Relaxed structures from a DFT study of an extra Br atom in amorphous WN

They can include metastable forms, forms that only their symmetry keeps from distorting, and reference structures, such as a clean host or a free molecule. Many lattices were held, and may come from another functional. Learned potentials proposed many of the starting structures, and made any amorphous part.

A cell of the glass after its guest was taken out (56 N and 56 W atoms), relaxed in r2SCAN:
112
Lattice="10.777 0.154 -0.0332 0.161 11.4438 -0.1716 -0.0337 -0.1687 10.7485" pbc="T T T"
N 3.74 0.208 0.052
W 6.176 4.513 0.115
W 5.63 0.606 0.157
N 3.076 2.973 0.373
N 0.707 1.184 0.549
W 2.255 11.152 0.49
N 7.996 0.955 0.579
N 5.783 2.54 0.622
W 0.572 5.979 0.564
N 9.832 7.655 0.553
W 4.99 7.231 0.798
W 7.893 10.437 1.014
N 9.324 3.017 1.125
W 8.003 7.211 1.281
N 2.295 9.211 1.347
N 0.966 4.211 1.512
N 9.962 10.322 1.487
W 9.758 0.921 1.565
N 5.876 10.909 1.685
N 6.176 5.927 1.758
W 7.39 2.461 1.919
W 4.315 3.502 1.861
W 1.829 2.378 1.995
W 0.397 8.453 1.953
N 3.598 5.457 2.062
N 9.195 5.594 2.058
W 2.892 7.446 2.334
N 7.69 8.81 2.325
W 5.663 9.05 2.421
N 2.34 0.378 2.489
N 0.913 6.614 2.566
W 10.279 3.851 2.814
N 0.082 1.723 3.114
W 7.553 5.209 3.095
N 5.477 2.34 3.18
W 2.002 4.804 3.264
W 2.329 10.117 3.286
W 6.608 0.421 3.526
W 4.943 6.028 3.543
W 9.38 10.5 3.54
N 8.243 3.354 3.593
N 4.377 10.031 3.706
N 0.532 9.498 3.769
W 10.234 6.137 3.952
W 8.073 8.115 4.199
W 9.153 1.563 4.306
N 5.948 7.818 4.251
N 7.548 10.134 4.321
W 4.006 3.467 4.525
N 5.798 4.564 4.646
W 3.924 8.248 4.611
N 8.239 6.065 4.675
W 1.451 1.97 4.768
W 6.695 2.678 4.905
N 1.166 5.668 4.966
N 2.131 11.318 4.963
W 4.081 -0.007 5.329
W 10.474 8.614 5.272
N 5.842 0.946 5.417
N 3.328 1.893 5.492
N 10.438 1.848 5.899
W 0.111 4.067 5.875
N 4.545 6.55 5.911
W 7.677 11.371 5.891
N 2.438 7.902 5.967
W 2.659 5.808 6.204
W 10.258 11.192 6.186
W 6.257 7.766 6.337
W 2.301 9.846 6.358
W 9.024 6.212 6.501
W 5.257 4.599 6.656
N 6.723 3.125 6.83
N 9.203 4.215 6.792
N 6.769 9.738 6.839
N 6.865 5.911 6.899
W 8.742 2.287 7.031
N 10.406 7.585 7.058
W 2.435 2.831 7.153
W 8.65 8.978 7.306
W 5.002 10.536 7.319
N 1.483 4.513 7.389
N 1.078 10.928 7.484
W 3.899 7.678 7.69
N 7.415 1.007 7.882
N 4.226 3.132 8.031
N 3.483 9.668 7.976
N 4.097 5.621 8.133
W 0.418 9.047 8.125
N 7.33 7.802 8.417
N 1.662 1.717 8.501
W 6.078 2.419 8.528
W 0.719 6.075 8.462
N 1.913 7.674 8.529
N 5.007 0.683 8.769
W 6.05 6.165 8.756
N 9.685 1.988 8.99
W 0.32 0.318 9.326
W 8.962 6.948 9.347
W 8.413 0.191 9.437
W 3.39 1.738 9.472
N 7.427 3.413 9.568
N 4.858 7.708 9.589
W 3.792 4.302 9.726
N 10.146 5.149 9.764
N 6.884 10.502 9.855
W 6.635 8.605 10.046
N 1.033 9.893 9.961
W 9.202 3.453 10.087
N 2.143 5.581 10.077
N 7.352 6.003 10.302
W 9.913 9.304 10.284
W 2.039 7.717 10.509

A cell of the glass after its guest was taken out (56 N and 56 W atoms), relaxed in r2SCAN:
112
Lattice="10.777 0.154 -0.0332 0.161 11.4438 -0.1716 -0.0337 -0.1687 10.7485" pbc="T T T"
N 3.76 0.237 0.031
W 5.668 0.585 0.097
W 6.221 4.565 0.114
N 8.146 1.036 0.382
N 3.105 3.001 0.374
N 0.799 1.143 0.525
N 5.818 2.54 0.501
W 2.304 11.12 0.501
W 0.578 5.953 0.581
N 9.787 7.527 0.621
W 4.721 7.118 0.793
W 7.945 10.566 0.914
N 9.465 2.999 1.099
N 2.161 9.228 1.414
W 9.835 0.892 1.511
N 1 4.186 1.524
N 9.973 10.302 1.489
W 8.066 6.736 1.554
N 5.901 10.854 1.658
W 7.519 2.371 1.799
N 6.119 5.89 1.821
N 7.482 8.686 1.77
W 4.278 3.63 1.889
W 1.907 2.366 1.994
N 3.614 5.549 2.025
W 0.291 8.406 1.992
N 9.265 5.364 2.237
W 2.797 7.498 2.414
W 5.551 8.957 2.423
N 2.405 0.36 2.472
N 0.898 6.577 2.592
N 5.944 3.098 2.918
W 10.371 3.78 2.863
N 0.15 1.638 3.129
W 7.317 4.899 3.179
W 1.981 4.856 3.266
W 2.34 10.126 3.326
W 6.691 0.282 3.411
W 9.39 10.399 3.515
N 8.365 3.194 3.575
W 4.831 6.086 3.629
N 4.42 10.099 3.718
N 0.548 9.461 3.795
W 7.999 8.003 3.903
W 10.193 6.165 3.987
N 5.965 7.801 4.245
N 7.553 10.02 4.189
W 9.193 1.479 4.297
N 8.215 6.002 4.595
W 3.968 8.34 4.687
W 1.419 1.991 4.806
W 3.839 3.671 4.77
N 5.733 4.651 4.793
W 6.71 2.704 4.854
N 1.144 5.709 4.992
N 2.138 11.354 4.973
N 5.785 1.017 5.155
W 4.054 0.041 5.326
W 10.464 8.592 5.3
N 3.298 1.961 5.535
W 7.571 11.342 5.764
N 10.44 1.718 5.893
W 0.131 4.103 5.869
N 4.523 6.632 5.969
N 2.402 7.939 5.973
W 2.669 5.825 6.198
W 10.155 11.102 6.21
W 6.249 7.792 6.402
W 2.287 9.874 6.375
W 8.962 6.239 6.457
N 9.193 4.205 6.688
N 6.67 3.102 6.799
W 5.268 4.627 6.785
N 6.766 9.736 6.775
W 8.697 2.242 6.911
N 6.846 5.948 6.986
N 10.343 7.576 7.102
W 2.481 2.93 7.218
W 4.999 10.56 7.311
N 1.454 4.568 7.427
W 8.615 8.984 7.396
N 1.018 10.941 7.447
W 3.879 7.757 7.727
N 7.389 0.957 7.779
N 3.444 9.736 7.986
N 4.299 3.172 8.118
W 0.386 9.051 8.13
N 4.12 5.695 8.184
N 1.708 1.698 8.515
W 6.161 2.422 8.538
W 0.706 6.093 8.504
N 1.896 7.689 8.542
N 7.287 7.892 8.513
N 5.028 0.706 8.763
N 9.71 1.978 8.904
W 6.022 6.31 8.854
W 8.414 0.13 9.312
W 0.325 0.29 9.302
W 8.958 6.976 9.312
W 3.416 1.782 9.475
N 7.487 3.501 9.585
N 4.855 7.821 9.668
W 3.802 4.349 9.77
N 10.149 5.136 9.759
N 6.893 10.404 9.84
N 1.041 9.872 9.957
W 9.278 3.409 10.052
N 2.138 5.607 10.102
W 9.918 9.216 10.307
N 7.355 6.231 10.381
W 6.752 8.398 10.442
W 1.99 7.76 10.535

A cell of the glass with one added Br atom (1 Br, 56 N and 56 W atoms), relaxed in r2SCAN:
113
Lattice="10.855 -0.295 0.011 -0.2928 10.752 -0.0325 0.0084 -0.0346 11.2535" pbc="T T T"
W 1.837 2.945 0.082
N 1.291 10.35 0.321
N 6.916 9.183 0.362
W 4.732 3.641 0.638
N 6.15 2.132 0.801
W 5.548 7.778 0.921
W 10.386 9.254 0.916
N 0.8 7.392 1.038
N 0.287 2.044 1.142
N 3.372 2.092 1.25
N 8.646 2.978 1.319
W 1.165 5.314 1.297
W 6.286 0.157 1.383
W 6.534 5.544 1.461
N 3.648 7.419 1.486
N 8.537 5.618 1.582
N 8.926 8.072 1.598
W 9.237 1.065 1.877
W 10.062 6.652 2.261
N 5.671 9.004 2.435
N 5.359 4.157 2.521
W 2.021 7.917 2.52
W 7.726 9.329 2.456
W 9.536 4.094 2.633
W 3.721 5.608 2.585
W 7.093 2.651 2.777
N 2.23 4.376 2.837
N 0.239 9.106 2.81
W 0.956 2.833 2.879
W 3.648 0.88 2.991
N 3.13 9.617 3.1
N 1.653 0.966 3.16
N 5.915 1.053 3.186
W 10.757 -0.181 3.728
Br 6.974 6.933 3.775
W 5.112 10.014 3.911
N 8.06 4.115 3.959
W 1.061 5.74 3.977
N -0.091 3.936 4.192
W 7.905 0.487 4.331
N 8.783 9.338 4.271
N 3.818 2.328 4.448
N 4.528 5.726 4.455
N 1.656 7.727 4.528
W 5.082 3.822 4.582
W 10.421 7.814 4.599
W 2.751 9.39 5.032
W 2.115 1.117 5.198
W 8.728 5.748 5.198
W 3.222 6.625 5.474
W 10.291 2.213 5.619
W 7.624 2.86 5.555
N 2.061 5.016 5.586
N 6.222 10.279 5.621
N 0.299 0.701 5.738
N 10.672 6.092 5.686
W 2.911 3.307 6.093
N 6.202 4.358 6.122
W 9.575 9.753 6.114
N 8.657 1.077 6.195
N 9.172 4.084 6.358
N 3.426 0.032 6.52
N 6.065 1.932 6.544
N 7.653 6.607 6.554
W 4.764 9.468 6.571
W 0.449 4.58 6.699
N 2.558 7.994 7.024
N 0.272 9.244 7.006
N 3.95 5.753 7.158
W 5.896 6.027 7.287
W 7.165 0.433 7.506
N -0.038 2.67 7.606
N 8.317 9.617 7.617
W 4.509 1.503 7.661
W 0.644 7.379 7.796
N 5.503 8.148 7.847
N 2.053 3.888 7.881
W 6.581 3.399 7.992
W 8.698 5.394 8.042
N 9.555 7.292 7.977
W 2.004 9.817 8.006
W 7.638 7.78 8.272
N 10.708 5.051 8.492
W 1.741 1.963 8.584
W 3.92 4.223 8.584
W 3.687 7.095 8.661
N 0.682 0.215 8.895
W 10.04 9.098 8.929
N 8.347 3.603 8.983
N 3.341 0.532 9.089
N 5.068 2.74 9.209
W 4.667 9.539 9.288
N 6.648 10.434 9.306
W 10.24 3.08 9.411
W 1.592 5.189 9.546
N 2.805 8.778 9.626
N 8.205 6.238 9.747
N 9.324 1.398 9.881
W 6.187 5.965 9.867
W 5.979 1.256 10.107
W 1.372 7.648 10.307
N 4.945 7.578 10.253
N 3.25 4.167 10.534
N 10.267 7.941 10.526
W 8.438 -0.17 10.807
W 0.156 0.951 10.763
W 7.888 2.76 10.774
N 0.329 4.359 10.941
W 3.03 0.604 11.046
N 6.538 4.322 11.025
W 8.282 7.698 11.012
W 3.714 6.069 11.157
N 4.595 10.549 11.155
